Q: What does PBE give for Ti3RhB4 [Pmmm]?
A: The magnetization M is 0.00 μB/atom.

Task: estimate the r2SCAN result for CsCl-type ZnMn.
Answer: magnetization M 0.00 μB/atom

Q: What does r2SCAN give for ThPt2Al2 [P4/nmm]?
A: The magnetization M is 0.05 μB/atom.

Task: estimate the r2SCAN result for SnAuY [No. 186].
Answer: magnetization M 0.00 μB/atom

Q: What does r2SCAN give for Cs$_{2}$MgFe(CN)$_{6}$ (cesium magnesium hexacyanoferrate(II)) [No. 225]?
A: The magnetization M is 0.00 μB/atom.

Q: What does PBE give for palladosilicide (palladium silicide)?
A: The magnetization M is 0.00 μB/atom.

Task: estimate the PBE result for Co$_{4}$CaAs$_{3}$ [No. 123].
Answer: magnetization M 0.00 μB/atom

Task: estimate the r²SCAN+U result for RbCoF4 [Aem2].
Answer: magnetization M 0.00 μB/atom

Task: estimate the r2SCAN result for IrUGe [No. 189].
Answer: magnetization M 0.74 μB/atom

Task: estimate the r²SCAN+rVV10 result for β-zinc metaphosphate.
Answer: magnetization M 0.00 μB/atom

Task: estimate the r2SCAN result for Mn4TaS8 [Cm].
Answer: magnetization M 0.08 μB/atom

Task: estimate the r²SCAN+U result for LiCo3O4 [P-3m1].
Answer: magnetization M 0.00 μB/atom